According to r2SCAN, tetragonal Ba2IrPd3Sn4 (space group P-4m2) has an average Bader volume per Ba atom of 25.8 Å^3, an average Bader volume per Ir atom of 26.2 Å^3, an average Bader volume per Pd atom of 23.6 Å^3 and an average Bader volume per Sn atom of 23.3 Å^3.
According to r2SCAN, LaAg3 (space group Pmmn) has an average Bader volume per La atom of 22.9 Å^3 and an average Bader volume per Ag atom of 22.8 Å^3.
At the r2SCAN+U level, triclinic BaV3O8 (space group P-1) shows an average Bader volume per Ba atom of 24.4 Å^3, an average Bader volume per V atom of 7.2 Å^3 and an average Bader volume per O atom of 14.3 Å^3.
At the r2SCAN level, orthorhombic Hf5Co2In4 (space group Pbam) shows an average Bader volume per Hf atom of 16.4 Å^3, an average Bader volume per Co atom of 18.0 Å^3 and an average Bader volume per In atom of 23.3 Å^3.